optB86b-vdW predicts that neutral antisite Te on the Pb sublattice (site 4 of 4) in triclinic ordered PbS0.125Te0.875 [P-1] (32-atom cell, from the pure elements) (remark: doubtful: it includes the strain energy of another functional's geometry) has an E_f of 1.90 eV.
HSE06 hybrid DFT predicts that a neutral Si-on-Sn antisite (site 2 of 4) in Sn4SiGe5 [Cm] (30-atom cell, from the pure elements) (remark: doubtful: it includes the strain energy of another functional's geometry) has an E_f of 0.17 eV.
r2SCAN meta-GGA gives a neutral Sb-site vacancy (next to 1 Al and 3 Ga) in trigonal Ga2Al2AsSb3 [P3m1] (32-atom cell, from the pure elements) an E_f of 3.23 eV.
r2SCAN meta-GGA predicts that neutral antisite W on the Nb sublattice in trigonal NbWCo4 [P-3m1] (36-atom cell, from the pure elements) has an E_f of 0.52 eV.
r2SCAN meta-GGA predicts that a neutral C vacancy (site 2 of 2) in V8GaC4 [P-1] (26-atom cell, from the pure elements) has an E_f of 2.57 eV.
HSE06 hybrid DFT predicts that a neutral Ti-site vacancy (site 1 of 2) in tetragonal Ti3Ta2NbRu6 [I4/mmm] (24-atom cell, from the pure elements) (remark: doubtful: it includes the strain energy of another functional's geometry) has an E_f of 1.80 eV.
r²SCAN+rVV10 gives a neutral Pd-site vacancy (site 3 of 5) in tetragonal MnPd14Ag [P4/mmm] (32-atom cell, from the pure elements) (remark: doubtful: it includes the strain energy of another functional's geometry) an E_f of 1.67 eV.
HSE06 hybrid DFT gives a neutral Nb-site vacancy (site 3 of 3) in rhombohedral TiNb5C3 [R3] (36-atom cell, from the pure elements) (remark: doubtful: it includes the strain energy of another functional's geometry) an E_f of 5.67 eV.
HSE06 hybrid DFT predicts that neutral antisite P on the As sublattice (site 2 of 3) in rhombohedral GaAl4P2As3 [R3m] (70-atom cell, from the pure elements) (remark: doubtful: it includes the strain energy of another functional's geometry) has an E_f of -0.23 eV.
DFT (PBEsol) gives a neutral In-site vacancy (site 1 of 2) in orthorhombic ordered In0.375Ga0.625As [Fmm2] (32-atom cell, from the pure elements) an E_f of 2.82 eV.
HSE06 hybrid DFT predicts that neutral antisite In on the Sn sublattice in trigonal Ag3In4Sn [P3m1] (32-atom cell, from the pure elements) (remark: doubtful: it includes the strain energy of another functional's geometry) has an E_f of -0.25 eV.
rev-vdW-DF2 gives a neutral Ga-site vacancy in trigonal Ca3Pd2Ga3Ge [P31m] (27-atom cell, from the pure elements) (remark: doubtful: it includes the strain energy of another functional's geometry) an E_f of 1.19 eV.